Relaxed structures from a DFT study of In on Zn's site at the Zn core of the 30° Shockley partial in ZnSe (F-43m)

They can include metastable forms and reference structures, such as a clean host or a free molecule. Learned potentials proposed many of the starting structures, and made any amorphous part.

The defect in the dipole's cell (InSe288Zn287, charge +1), relaxed in r2SCAN:
576
Lattice="21.4935 -19.6491 0.9503 20.2659 19.6491 -1.1305 0 0 16.0278" pbc="T T T"
Se 11.008 9.371 -0.537
Zn 27.232 10.272 -0.523
Se 27.237 12.693 -0.484
Se 15.69 6.111 -0.379
Zn 24.946 6.983 -0.413
Se 17.988 9.383 -0.378
Se 24.937 9.417 -0.429
Zn 13.33 10.17 -0.439
Zn 20.3 10.209 -0.376
Se 13.356 12.651 -0.437
Se 20.314 12.662 -0.355
Zn 15.689 13.446 -0.365
Zn 22.631 13.501 -0.386
Zn 22.714 3.689 -0.268
Se 22.662 6.133 -0.35
Zn 17.998 6.924 -0.345
Se 22.666 15.947 -0.318
Zn 18.081 16.75 -0.272
Se 25.238 -0.429 -0.069
Zn 20.607 0.408 -0.084
Zn 27.474 0.456 -0.098
Zn 13.693 0.391 -0.033
Se 16.165 -3.688 0.146
Se 23.117 -3.684 0.095
Zn 18.45 -2.863 0.084
Zn 25.422 -2.89 0.123
Se 30.201 -3.636 0.234
Se 13.921 -6.959 0.328
Se 27.865 -6.955 0.25
Zn 30.186 -6.15 0.325
Zn 11.545 -2.859 0.288
Zn 9.288 -6.136 0.541
Se 9.272 -3.726 0.614
Zn 32.553 -2.958 0.571
Se 37.235 -3.732 0.658
Zn 4.726 -2.85 0.747
Se 39.691 -0.433 0.804
Se 4.805 -0.402 0.854
Se 32.774 -0.424 0.854
Zn 37.419 0.398 0.854
Zn 2.543 0.428 0.952
Zn 9.392 0.279 1.052
Se 37.59 2.855 1.057
Zn 5.128 3.675 1.193
In 33.086 3.8 1.187
Se 33.068 6.356 1.276
Zn 30.722 0.599 1.398
Se 9.818 2.76 1.366
Zn 7.522 6.89 1.399
Se 30.63 2.989 1.456
Se 12.166 6.041 1.536
Zn 28.391 7.048 1.458
Se 28.405 9.461 1.47
Zn 26.083 13.517 1.534
Zn 12.172 3.532 1.59
Se 26.126 6.162 1.589
Zn 14.478 6.878 1.612
Se 14.493 9.357 1.572
Se 21.466 9.396 1.626
Zn 16.812 10.175 1.622
Zn 23.768 10.234 1.581
Se 16.84 12.643 1.639
Se 23.774 12.672 1.608
Se 16.954 2.85 1.724
Se 23.892 2.856 1.745
Zn 19.246 3.669 1.746
Zn 26.142 3.732 1.661
Se 19.185 6.122 1.664
Zn 21.483 6.949 1.653
Zn 19.163 13.47 1.654
Se 19.212 15.929 1.723
Zn 21.542 16.774 1.699
Se 21.785 -0.42 1.936
Se 28.683 -0.428 1.939
Zn 17.145 0.401 1.916
Zn 24.057 0.413 1.919
Se 14.88 -0.425 1.972
Se 24.254 -16.767 2.106
Zn 19.666 -15.942 2.132
Se 19.631 -3.68 2.098
Se 26.633 -3.685 2.149
Zn 14.974 -2.864 2.138
Zn 21.928 -2.871 2.086
Se 19.707 -13.493 2.206
Se 26.662 -13.505 2.224
Zn 22.039 -12.67 2.188
Se 22.044 -10.215 2.21
Zn 17.434 -9.37 2.247
Zn 24.369 -9.412 2.227
Se 17.389 -6.937 2.228
Se 24.354 -6.948 2.192
Zn 26.674 -6.164 2.239
Zn 19.696 -6.125 2.18
Zn 28.953 -2.925 2.197
Zn 15.204 -12.595 2.288
Se 29.02 -10.267 2.317
Se 15.113 -10.184 2.326
Se 31.353 -6.962 2.349
Zn 12.75 -6.126 2.333
Se 12.705 -3.713 2.285
Zn 31.339 -9.458 2.402
Zn 10.447 -9.368 2.481
Se 10.446 -6.955 2.529
Zn 33.689 -6.2 2.513
Se 33.735 -3.708 2.579
Zn 8.133 -2.82 2.628
Se 5.828 -3.707 2.734
Zn 36.096 -2.929 2.666
Se 36.247 -0.451 2.847
Zn 40.864 0.413 2.819
Se 1.378 -0.415 2.946
Zn 6.016 0.369 2.865
Zn 33.995 0.382 2.894
Se 8.224 -0.462 2.98
Zn 36.558 3.736 3.085
Se 6.264 2.841 3.196
Se 34.211 2.836 3.287
Zn 8.666 3.5 3.383
Se 8.673 6.03 3.406
Zn 31.867 7.076 3.365
Zn 29.502 3.851 3.547
Se 29.576 6.244 3.453
Zn 10.989 6.867 3.516
Se 11.004 9.361 3.467
Zn 27.231 10.271 3.489
Se 27.237 12.692 3.523
Se 13.433 2.799 3.633
Se 15.687 6.103 3.625
Zn 24.946 6.983 3.599
Se 17.987 9.38 3.628
Se 24.936 9.417 3.578
Zn 13.327 10.165 3.566
Zn 20.299 10.207 3.631
Se 13.355 12.647 3.57
Zn 15.686 13.447 3.643
Zn 22.63 13.5 3.621
Se 27.311 2.882 3.676
Zn 15.724 3.637 3.702
Zn 22.715 3.689 3.741
Se 22.662 6.133 3.659
Zn 17.996 6.92 3.66
Se 20.314 12.66 3.652
Se 22.666 15.946 3.691
Zn 18.08 16.749 3.735
Se 20.436 2.854 3.763
Se 11.442 -0.509 3.857
Se 18.325 -0.416 3.938
Se 25.242 -0.43 3.941
Zn 20.603 0.407 3.924
Zn 27.479 0.455 3.93
Zn 13.65 0.326 3.979
Se 20.774 -16.78 4.128
Zn 23.117 -15.949 4.112
Se 23.119 -3.685 4.103
Zn 18.445 -2.862 4.091
Zn 25.424 -2.891 4.133
Se 23.175 -13.49 4.189
Zn 18.591 -12.654 4.221
Zn 25.512 -12.687 4.221
Se 18.572 -10.212 4.246
Se 25.529 -10.219 4.236
Zn 20.893 -9.396 4.215
Se 20.864 -6.946 4.186
Zn 16.216 -6.117 4.234
Zn 23.176 -6.144 4.189
Se 16.156 -3.682 4.151
Se 30.2 -3.638 4.243
Se 16.255 -13.484 4.288
Zn 13.95 -9.371 4.347
Zn 27.862 -9.433 4.303
Se 13.916 -6.952 4.332
Se 27.863 -6.949 4.257
Zn 30.185 -6.149 4.335
Zn 11.562 -2.839 4.327
Se 11.625 -10.171 4.473
Zn 9.283 -6.122 4.554
Se 9.271 -3.718 4.612
Zn 32.55 -2.945 4.584
Se 37.233 -3.731 4.667
Zn 4.725 -2.851 4.758
Se 39.694 -0.434 4.811
Se 4.805 -0.403 4.877
Se 32.761 -0.434 4.872
Zn 37.424 0.402 4.87
Zn 2.543 0.426 4.964
Se 37.599 2.855 5.079
Zn 5.116 3.679 5.185
Zn 33.055 3.819 5.28
Se 33.071 6.222 5.29
Zn 30.733 0.656 5.414
Se 9.898 2.766 5.438
Zn 7.516 6.903 5.375
Se 30.748 3.027 5.475
Se 12.184 6.085 5.541
Zn 28.393 7.046 5.483
Se 28.405 9.461 5.479
Zn 26.09 13.522 5.54
Zn 12.205 3.603 5.588
Se 26.125 6.16 5.598
Zn 14.499 6.897 5.616
Se 14.5 9.37 5.578
Se 21.467 9.397 5.633
Zn 16.818 10.182 5.628
Zn 23.77 10.237 5.589
Se 16.841 12.647 5.646
Se 23.779 12.677 5.615
Se 16.949 2.85 5.728
Zn 26.141 3.728 5.681
Se 19.183 6.122 5.671
Zn 21.482 6.949 5.66
Zn 19.164 13.472 5.661
Se 19.21 15.93 5.731
Zn 21.539 16.775 5.706
Zn 10.272 0.279 5.765
Se 23.89 2.854 5.754
Zn 19.242 3.669 5.752
Se 21.784 -0.422 5.942
Se 28.704 -0.415 5.95
Zn 17.146 0.403 5.929
Zn 24.057 0.411 5.927
Se 14.882 -0.428 5.989
Se 24.248 -16.768 6.113
Zn 19.667 -15.943 6.145
Se 19.629 -3.682 6.102
Zn 21.926 -2.872 6.093
Se 19.708 -13.494 6.217
Se 26.658 -13.502 6.225
Zn 22.039 -12.67 6.198
Se 22.045 -10.215 6.219
Zn 24.37 -9.412 6.236
Se 17.386 -6.944 6.233
Se 24.356 -6.947 6.201
Zn 26.676 -6.161 6.249
Zn 19.692 -6.129 6.186
Se 26.638 -3.681 6.157
Zn 14.983 -2.864 6.158
Zn 28.957 -2.911 6.204
Zn 15.135 -12.624 6.309
Se 29.018 -10.259 6.315
Se 15.107 -10.203 6.334
Zn 17.423 -9.38 6.256
Se 12.716 -3.726 6.303
Zn 31.341 -9.46 6.407
Se 31.354 -6.964 6.356
Zn 12.753 -6.14 6.351
Zn 10.45 -9.369 6.501
Se 10.445 -6.957 6.535
Zn 33.69 -6.199 6.52
Se 33.735 -3.711 6.586
Zn 8.164 -2.852 6.647
Se 5.843 -3.697 6.742
Zn 36.09 -2.918 6.673
Zn 40.86 0.415 6.827
Se 8.214 -0.435 6.907
Se 36.234 -0.443 6.852
Zn 5.982 0.443 6.873
Zn 33.994 0.448 6.895
Se 1.373 -0.415 6.954
Zn 36.49 3.724 7.087
Se 6.277 2.884 7.193
Se 34.162 2.879 7.205
Zn 31.9 7.043 7.318
Zn 8.675 3.619 7.369
Se 8.667 6.1 7.401
Zn 29.538 3.834 7.499
Se 29.588 6.237 7.459
Zn 11.002 6.878 7.531
Se 11.008 9.371 7.477
Zn 27.232 10.271 7.497
Se 27.236 12.694 7.531
Se 13.444 2.829 7.638
Se 15.69 6.111 7.635
Zn 24.947 6.982 7.606
Se 17.988 9.383 7.635
Se 24.936 9.417 7.585
Zn 13.331 10.169 7.575
Zn 20.3 10.209 7.638
Se 13.357 12.649 7.577
Zn 15.687 13.451 7.649
Zn 22.631 13.5 7.628
Se 27.329 2.887 7.681
Zn 15.744 3.648 7.715
Zn 22.714 3.689 7.749
Se 22.662 6.133 7.665
Zn 17.998 6.924 7.669
Se 20.315 12.661 7.659
Se 22.667 15.947 7.695
Zn 18.078 16.752 7.742
Se 20.435 2.854 7.769
Se 11.451 -0.462 7.936
Se 18.331 -0.418 7.945
Se 25.245 -0.427 7.947
Zn 20.607 0.408 7.931
Zn 27.483 0.462 7.929
Zn 13.693 0.391 7.981
Se 20.777 -16.78 8.139
Zn 23.118 -15.948 8.123
Se 23.118 -3.684 8.11
Zn 18.45 -2.864 8.099
Zn 25.424 -2.887 8.139
Se 23.178 -13.49 8.197
Zn 18.577 -12.658 8.227
Zn 25.518 -12.69 8.231
Se 25.531 -10.221 8.244
Zn 20.889 -9.397 8.222
Se 20.862 -6.946 8.193
Zn 16.218 -6.125 8.24
Zn 23.175 -6.143 8.195
Se 16.164 -3.69 8.161
Se 30.202 -3.636 8.248
Se 16.251 -13.489 8.291
Se 18.57 -10.214 8.253
Zn 27.865 -9.442 8.314
Se 13.92 -6.963 8.343
Se 27.865 -6.954 8.264
Zn 30.185 -6.147 8.34
Zn 11.545 -2.859 8.303
Zn 13.945 -9.384 8.352
Se 11.626 -10.192 8.478
Zn 9.287 -6.136 8.56
Se 9.272 -3.725 8.629
Zn 32.551 -2.934 8.585
Se 37.232 -3.728 8.672
Zn 4.726 -2.85 8.761
Se 39.689 -0.432 8.819
Se 4.806 -0.402 8.868
Se 32.76 -0.427 8.865
Zn 37.418 0.408 8.869
Zn 2.544 0.427 8.966
Zn 9.393 0.279 9.066
Se 37.589 2.859 9.071
Zn 5.13 3.675 9.206
Zn 33.077 3.8 9.215
Se 33.069 6.212 9.287
Zn 30.735 0.664 9.416
Se 9.818 2.76 9.38
Zn 7.522 6.89 9.413
Se 30.755 3.03 9.47
Se 12.166 6.041 9.55
Zn 28.402 7.041 9.476
Se 28.407 9.459 9.485
Zn 26.083 13.517 9.548
Zn 12.172 3.532 9.604
Se 26.129 6.161 9.604
Zn 14.478 6.878 9.626
Se 14.493 9.357 9.586
Se 21.465 9.396 9.64
Zn 16.812 10.175 9.636
Zn 23.768 10.234 9.596
Se 23.773 12.673 9.622
Se 16.953 2.849 9.738
Zn 26.149 3.729 9.677
Se 19.185 6.122 9.678
Zn 21.483 6.949 9.667
Se 16.84 12.643 9.651
Zn 19.163 13.471 9.667
Se 19.212 15.929 9.736
Zn 21.542 16.774 9.712
Se 23.895 2.857 9.76
Zn 19.244 3.669 9.759
Se 21.785 -0.421 9.95
Zn 17.145 0.4 9.93
Zn 24.059 0.413 9.932
Se 14.88 -0.425 9.986
Se 28.707 -0.413 9.954
Se 24.257 -16.768 10.119
Zn 19.653 -15.943 10.146
Se 19.63 -3.682 10.112
Zn 21.927 -2.872 10.1
Se 19.706 -13.494 10.221
Se 26.662 -13.505 10.238
Zn 22.036 -12.671 10.202
Se 22.044 -10.215 10.224
Zn 24.369 -9.411 10.241
Se 17.386 -6.945 10.242
Se 24.355 -6.946 10.206
Zn 19.692 -6.129 10.194
Se 26.638 -3.68 10.162
Zn 14.973 -2.865 10.152
Zn 28.957 -2.907 10.206
Zn 15.127 -12.632 10.305
Se 29.02 -10.266 10.331
Se 15.107 -10.207 10.341
Zn 17.42 -9.383 10.261
Zn 26.675 -6.158 10.252
Zn 12.749 -6.128 10.348
Se 12.705 -3.714 10.299
Zn 31.339 -9.457 10.416
Se 31.353 -6.962 10.363
Zn 10.454 -9.374 10.497
Se 10.446 -6.959 10.544
Zn 33.689 -6.198 10.525
Se 33.735 -3.71 10.588
Zn 8.132 -2.819 10.642
Se 5.828 -3.707 10.748
Zn 36.09 -2.918 10.677
Zn 40.864 0.414 10.829
Se 36.232 -0.443 10.856
Zn 6.016 0.369 10.879
Zn 33.992 0.448 10.879
Se 8.225 -0.461 10.994
Se 1.379 -0.416 10.96
Zn 36.489 3.723 11.079
Se 6.265 2.841 11.21
Se 34.16 2.879 11.183
Zn 31.903 7.041 11.297
Zn 8.666 3.5 11.397
Se 8.673 6.03 11.42
Zn 29.541 3.832 11.477
Se 29.59 6.237 11.464
Zn 10.989 6.867 11.53
Se 11.004 9.362 11.481
Zn 27.233 10.27 11.499
Se 27.236 12.692 11.537
Se 13.433 2.798 11.647
Se 15.687 6.103 11.639
Zn 24.947 6.983 11.608
Se 17.987 9.38 11.642
Se 24.937 9.417 11.592
Zn 13.327 10.165 11.58
Zn 20.299 10.208 11.645
Se 13.355 12.647 11.583
Zn 22.63 13.5 11.635
Se 27.331 2.888 11.685
Zn 15.724 3.637 11.716
Se 22.662 6.133 11.672
Zn 17.995 6.92 11.673
Se 20.314 12.661 11.666
Zn 15.687 13.447 11.654
Se 22.666 15.946 11.705
Zn 18.08 16.75 11.747
Se 20.434 2.853 11.776
Zn 22.713 3.689 11.751
Se 11.442 -0.508 11.87
Zn 20.602 0.407 11.936
Zn 27.482 0.462 11.927
Se 18.325 -0.417 11.951
Se 25.245 -0.428 11.953
Zn 13.65 0.326 11.993
Se 20.779 -16.78 12.136
Zn 23.119 -15.948 12.124
Se 23.12 -3.684 12.117
Zn 18.444 -2.863 12.104
Zn 25.425 -2.888 12.145
Se 23.176 -13.49 12.202
Zn 18.577 -12.658 12.23
Zn 25.513 -12.686 12.235
Se 25.53 -10.218 12.25
Zn 20.89 -9.397 12.228
Se 20.864 -6.946 12.2
Zn 16.214 -6.12 12.245
Zn 23.176 -6.143 12.202
Se 16.156 -3.684 12.164
Se 16.252 -13.49 12.293
Se 18.571 -10.215 12.259
Zn 13.944 -9.379 12.349
Zn 27.862 -9.432 12.316
Se 13.916 -6.956 12.345
Se 27.863 -6.948 12.27
Zn 30.185 -6.147 12.346
Se 30.199 -3.637 12.254
Zn 11.562 -2.84 12.34
Se 11.628 -10.194 12.481
Zn 9.283 -6.122 12.565
Se 9.271 -3.718 12.625
Zn 32.549 -2.947 12.587
Se 37.234 -3.731 12.674
Zn 4.725 -2.85 12.772
Se 39.692 -0.434 12.822
Se 4.805 -0.403 12.891
Se 32.752 -0.433 12.856
Zn 37.421 0.401 12.866
Zn 2.543 0.426 12.977
Se 37.602 2.855 13.061
Zn 5.116 3.679 13.199
Zn 33.055 3.813 13.153
Se 33.07 6.216 13.286
Zn 30.729 0.657 13.417
Zn 7.516 6.904 13.389
Se 9.898 2.767 13.452
Se 30.753 3.026 13.469
Zn 28.397 7.044 13.471
Se 28.406 9.459 13.49
Zn 12.205 3.603 13.602
Se 12.184 6.086 13.555
Se 26.128 6.162 13.609
Zn 14.499 6.897 13.63
Se 14.499 9.371 13.592
Se 21.467 9.397 13.646
Zn 16.818 10.182 13.642
Zn 23.77 10.238 13.601
Se 23.778 12.678 13.629
Zn 26.09 13.523 13.553
Se 16.949 2.851 13.742
Zn 26.138 3.73 13.671
Se 19.183 6.122 13.685
Zn 21.482 6.95 13.673
Se 16.841 12.647 13.658
Zn 19.164 13.472 13.674
Se 19.21 15.931 13.743
Zn 21.539 16.776 13.72
Zn 10.272 0.28 13.779
Se 23.889 2.855 13.764
Zn 19.242 3.669 13.765
Zn 17.146 0.403 13.942
Zn 24.056 0.412 13.935
Se 14.882 -0.428 14.003
Se 21.783 -0.422 13.955
Se 28.703 -0.415 13.96
Se 24.248 -16.768 14.127
Zn 19.669 -15.943 14.146
Se 19.629 -3.682 14.116
Zn 21.926 -2.872 14.105
Se 19.71 -13.493 14.225
Se 26.658 -13.501 14.239
Zn 22.04 -12.67 14.209
Se 22.046 -10.214 14.231
Zn 24.371 -9.411 14.249
Se 17.386 -6.944 14.246
Se 24.356 -6.947 14.214
Zn 19.692 -6.129 14.199
Se 26.638 -3.681 14.171
Zn 14.983 -2.864 14.17
Zn 28.957 -2.911 14.214
Zn 15.133 -12.625 14.296
Se 29.018 -10.258 14.329
Se 15.106 -10.203 14.343
Zn 17.423 -9.381 14.264
Zn 26.676 -6.16 14.262
Se 12.716 -3.726 14.316
Zn 31.342 -9.46 14.42
Se 31.354 -6.963 14.369
Zn 12.753 -6.14 14.359
Zn 10.451 -9.37 14.491
Se 10.446 -6.958 14.545
Zn 33.69 -6.2 14.531
Se 33.736 -3.708 14.594
Zn 8.164 -2.852 14.66
Zn 36.097 -2.931 14.683
Se 5.843 -3.696 14.756
Zn 40.859 0.415 14.837
Se 36.245 -0.452 14.861
Se 8.213 -0.435 14.921
Zn 5.982 0.444 14.887
Zn 33.988 0.37 14.867
Se 1.372 -0.415 14.968
Se 34.22 2.842 15.088
Zn 36.57 3.741 15.076
Se 6.276 2.884 15.207
Zn 31.874 7.071 15.253
Zn 8.675 3.619 15.384
Zn 29.498 3.844 15.433
Se 8.666 6.1 15.414
Se 29.584 6.24 15.47
Zn 11.001 6.878 15.545
Se 13.444 2.829 15.652
Se 27.311 2.883 15.686
Zn 15.745 3.648 15.729
Se 20.435 2.854 15.782
Se 11.451 -0.462 15.95
Se 18.331 -0.417 15.958
Se 20.774 -16.779 16.148
Zn 23.118 -15.948 16.136
Se 23.177 -13.49 16.21
Zn 18.593 -12.651 16.235
Zn 25.518 -12.69 16.244
Zn 20.893 -9.395 16.234
Se 20.863 -6.945 16.206
Zn 23.175 -6.143 16.208
Se 16.257 -13.48 16.293
Se 18.572 -10.21 16.265
Se 25.531 -10.221 16.258
Zn 27.866 -9.443 16.327
Zn 16.219 -6.122 16.251
Zn 13.95 -9.378 16.352
Se 11.625 -10.175 16.485
